First-principles data

Compound & Space group & Case & Method & Remark & Surface energy [J/m2] \\
\hline
columbite-type MgNb$_2$O$_6$ (010) & - & - & r2SCAN+rVV10 & - & 1.25 \\
Nb$_5$B$_6$ (111) & Cmmm, no. 65 & - & DFT-r2SCAN & - & 2.99 \\
Sc$_2$Ni$_3$Ir (21$\bar{3}$1) & R$\bar{3}$m, no. 166 & spin-restricted & DFT-r2SCAN & - & 2.13 \\
CdBiAs (01$\bar{1}$2) & P3m1, no. 156 & - & r2SCAN+rVV10 & - & 0.60 \\
Hf$_4$ZrC$_4$ (101) & C2/m, no. 12 & - & DFT-r2SCAN & - & 2.07 \\
Cu$_4$Al (211) & P2$_1$3, no. 198 & - & DFT-r2SCAN & - & 1.75 \\
Fe$_8$Ga$_7$BTe$_8$O$_{48}$ (10$\bar{1}$1) & P3, no. 143 & - & DFT-r2SCAN & - & 1.01 \\
Cu2SiTe3 & Cc & (110) surface & DFT-r2SCAN & - & 0.38 \\
CdBeTe$_2$ (210) & Pna2$_1$, no. 33 & - & r2SCAN+rVV10 & - & 0.41 \\
half-Heusler NbFeSb (100) & - & spin-restricted & DFT-r2SCAN & - & 2.41 \\
AgAuSe (110) & C2/m, no. 12 & - & DFT-r2SCAN & perhaps lowered by a distortion & 0.52 \\
Ca3PdN & Pnma & (001) surface & DFT-r2SCAN & - & 0.78 \\